Computed values

With HSE06, we obtain for an oxygen-site vacancy neighboring the hydrogen interstitial in hexagonal lanthanum sesquioxide (charge -2, spin 3/2, on the O site with 4 La at a mean 2.39 Å, about C3v symmetry, nucleus: La with 1 H at 2.33 Å and 6 O at 2.37 to 2.90 Å, 3.78 Å from the atom with the most spin, mean of 3 alike) (remark: hardly checked against measurements for such a metal; the ground state is unsure; the orbital term is left out, and may be large; the isotropic part lacks core polarization) an isotropic hyperfine constant a_iso of ¹³⁹La of 70.2 MHz and an anisotropic ¹³⁹La hyperfine coupling constant b (A∥ = a + 2b) of 5.75 MHz.